Computed values

scandium tantalum carbide (ScTa3C4) [Pm-3m] by Meep, on r2SCAN → contrast of the reticle's dense line/space pattern 95.7 %, reticle-induced offset in best focus between two pitches 5.9 nm
lutetium iridium indium boride (Lu2Ir5InB2) [Cmmm] by Meep, on r2SCAN → contrast of the reticle's dense line/space pattern 97.2 %, reticle-induced offset in best focus between two pitches 5.6 nm
osmium gallium germanide (Os4GaGe3) [R3] by Meep, on r2SCAN+rVV10 → contrast of the reticle's dense line/space pattern 97.5 %, reticle-induced offset in best focus between two pitches 5.9 nm
RuBe3 intermetallic [Pmmn] by Meep, on r2SCAN → contrast of the reticle's dense line/space pattern 95.1 %, reticle-induced offset in best focus between two pitches 7.3 nm
strontium osmium boride (SrOs2B2) [Fddd] by Meep, on r2SCAN → contrast of the reticle's dense line/space pattern 97.7 %, reticle-induced offset in best focus between two pitches 5.9 nm
Hf2Ir5Be2In intermetallic [P4/mbm] by Meep, on r2SCAN → contrast of the reticle's dense line/space pattern 93.7 %, reticle-induced offset in best focus between two pitches 6.5 nm
calcium osmium boride (CaOs4B4) [P42/n] by Meep, on r2SCAN → contrast of the reticle's dense line/space pattern 95.6 %, reticle-induced offset in best focus between two pitches 5.9 nm
yttrium osmium germanide (YOs2Ge2) [I4/mmm] by Meep, on r2SCAN → contrast of the reticle's dense line/space pattern 97.5 %, reticle-induced offset in best focus between two pitches 5.2 nm